Compound, Space group, Case, Method, Result
CuSn₂GaO₄, "C2/m, no. 12", "N_O center (next to 1 Ga and 3 Sn), 1 in every 16 substituted", r2SCAN meta-GGA, calculated widest gap near the Fermi level 1.106 eV; calculated gap between filled and empty levels 0.000 eV
Ga₃Al₄P₆As, "R3m, no. 160", "Va_Al (q = 0) center (site 4 of 4), supercell size: 42 atoms", HSEsol, calculated widest gap near the Fermi level 0.838 eV; calculated gap between filled and empty levels 0.000 eV; net spin moment of the cell 2.998 μB; largest spin moment on one atom 0.313 μB
HgZn₄S₅, "I4̄, no. 82", -, GW (G₀W₀@HSE06), calculated widest gap near the Fermi level 2.922 eV; calculated gap between filled and empty levels 2.922 eV
BaCa₂MgSe₄, "Cmcm, no. 63", "I_Se center (next to 2 Mg), dopant: I, 6.25%", r²SCAN+rVV10, calculated widest gap near the Fermi level 2.278 eV; calculated gap between filled and empty levels 0.000 eV